Computed values

1. tetragonal Hf-Ta-Au compound HfTaAu (P4/nmm): r2SCAN lattice constant a 3.466 Å, lattice constant c 9.422 Å, density 16.33 g/cm³, mean distance to the nearest neighbour 2.838 Å, shortest distance between two atoms 2.827 Å
2. monoclinic ordered Ga0.125Al0.875P0.5As0.5 (Cm), lead incorporated on the aluminum sublattice (site 3 of 7), 14.3% Pb: r2SCAN lattice constant a 17.69 Å, lattice constant b 3.985 Å, lattice constant c 13.41 Å, mean distance from the doped site to its 4 nearest neighbours 2.721 Å, change in volume per atom 5.367 %
3. tetragonal sodium zinc gallium oxide (NaZn2GaO4) (I-42m): PBEsol static dielectric constant 7.9
4. monoclinic actinium yttrium thallium selenide (AcYTl2Se4) (P2/m), cadmium incorporated on the thallium sublattice (site 1 of 2), 1 in 8: PBEsol (remark: doubtful: the moment doesn't fit the electron count, so bands are partly filled on this k-mesh) net spin moment of the cell 0.658 μB, largest spin moment on one atom 0.213 μB
5. anti-post-perovskite V3PN (110) surface, 5.9 Å film: HISS (remark: doubtful: it includes the strain energy of another functional's geometry) surface energy 2.24 J/m²
6. orthorhombic cadmium magnesium zinc oxide (CdMgZnO3) (Cmc21): CAM-B3LYP (remark: doubtful: it includes the strain energy of another functional's geometry) energy of mixing from CdZn2O3 and CdMg2O3 in the P21 structure 0.249 meV/atom
7. tetragonal lanthanum nickel phosphide (La2Ni3P4) (P-4m2), neutral phosphorus vacancy (3-fold site), 36-atom cell, from the pure elements: LDA (remark: doubtful: it includes the strain energy of another functional's geometry) formation energy 2.31 eV
8. monoclinic strontium platinum silicide (Sr2Pt4Si3) (C2), neutral platinum-on-silicon antisite defect (5-fold site), 36-atom cell, from the pure elements: PET-MAD-S 1.6 (machine-learned potential) formation energy 1.08 eV
9. trigonal Hf2TiCN2 (P-3m1), neutral hafnium vacancy, 24-atom cell: PBEsol density of states within about 0.4 eV of the Fermi level 0.282 states/eV per atom
10. trigonal hafnium platinum telluride (HfPtTe4) (P-3m1), neutral hafnium-on-tellurium antisite defect (next to 3 Hf), 24-atom cell, from the pure elements: r²SCAN+rVV10 formation energy 4.21 eV
11. geikielite (MgTiO3), ruthenium incorporated on the magnesium sublattice, 1 in 8: HSE06 (remark: doubtful) calculated widest gap near the Fermi level 2.576 eV [measured: undoped MgTiO3 (R-3): band gap 3.7 eV (298 K)]
12. tetragonal Ti-Ir-Co compound TiIrCo2 (P4/mmm), hafnium incorporated on the titanium sublattice, 1 in 8: PET-OMAD-S (machine-learned potential) substitution energy 0.22 eV
13. triclinic rubidium bismuth bromide (RbBi2Br7) (P-1), (100) surface plane, 14.7 Å film: vdW-DF3-opt1 ionization potential 6.73 eV
14. BiAsS3 (Pnma), (010) surface, 5.7 Å film: r2SCAN (remark: doubtful: it includes the strain energy of another functional's geometry) surface energy 0.30 J/m²
15. Sc4CS3 (Cmmm): SG4 volume 16.0 Å³ per atom
16. orthorhombic cesium calcium bromide (CsCaBr3) (Cmcm): BLYP volume 39.7 Å³ per atom
17. orthorhombic ordered HgS0.75Se0.25 (Pmn21): r2SCAN lattice constant a 8.485 Å, lattice constant b 7.351 Å, lattice constant c 6.936 Å, density 7.504 g/cm³, mean distance to the nearest neighbour 2.583 Å, mean distance from Se to its 4 nearest neighbours 2.676 Å
18. monoclinic hafnium zirconium cobalt arsenide (HfZrCoAs) (P21/m), (100) surface plane, 9.9 Å film: r2SCAN mean distance to the nearest neighbour 2.528 Å, distance between the film's outermost nuclei 8.708 Å, shortest distance between two atoms 2.439 Å
19. Cr3Si (Pm-3n), Ta substituting for Cr, 1 in 24: SOGGA (remark: doubtful: it includes the strain energy of another functional's geometry) substitution energy 0.69 eV
20. trigonal PbCd2STe2 (11-20) surface (P3m1), 7.0 Å film: HSE06 ionization potential 5.48 eV
21. rhombohedral lead tin bromide (Pb2SnBr6) (R-3m), neutral lead-on-bromine antisite defect (site 2 of 3), 36-atom cell: LDA calculated widest gap near the Fermi level 0.984 eV, calculated gap between filled and empty levels 0.253 eV
22. monoclinic titanium tungsten carbide (Ti2W2C3) (C2/m), (001) surface plane, 10.3 Å film: HSE06 (remark: doubtful: it includes the strain energy of another functional's geometry) surface energy 2.88 J/m²
23. orthorhombic barium strontium tin oxide (BaSrSnO4) (Cmcm), lanthanum incorporated on the strontium sublattice, 1 in 6: vdW-DF-C09 (remark: doubtful: it includes the strain energy of another functional's geometry) substitution energy -0.18 eV
24. cubic Mg-Nb-Co compound MgNbCo2 (110) surface (Fm-3m), 10.6 Å film: PBEsol+DMFT calculated band gap 0.00 eV
25. SrPt4In (F-43m), Tl substituting for In, 1 in 4: r2SCAN density of states within about 0.4 eV of the Fermi level 0.365 states/eV per atom
26. orthorhombic Mo-Co-Rh-Cu compound Mo2CoRh3Cu2 (C222): r²SCAN+rVV10 volume 13.0 Å³ per atom
27. cubic SiC2N4 (Pn-3m), gallium incorporated on the silicon sublattice, 1 in 8: LDA (remark: doubtful: the moment doesn't fit the electron count, so bands are partly filled on this k-mesh) net spin moment of the cell 0.747 μB, largest spin moment on one atom 0.056 μB
28. monoclinic Co-Ag-Al compound Co3Ag2Al (100) surface (C2/m), 8.1 Å film: r2SCAN calculated band gap 0.00 eV
29. monoclinic strontium telluride (SrTe2) (C2/c): r2SCAN lattice constant a 10.69 Å, lattice constant b 5.106 Å, lattice constant c 9.468 Å, density 5.126 g/cm³, mean distance to the nearest neighbour 3.038 Å, mean distance from Te to its nearest neighbour 2.852 Å
30. orthorhombic ordered CrSeCl0.5I0.5 (Pmm2), sheet, 1 layer: MS-B86bl (remark: doubtful) ionization potential 6.12 eV
31. hexagonal lanthanum platinum arsenide (LaPtAs) (P63/mmc), neutral lanthanum vacancy (site 1 of 2), 36-atom cell, from the pure elements: r²SCAN+rVV10 formation energy 5.19 eV
32. monoclinic Se2Cl (C2/m): TASK calculated widest gap near the Fermi level 1.360 eV, calculated gap between filled and empty levels 1.360 eV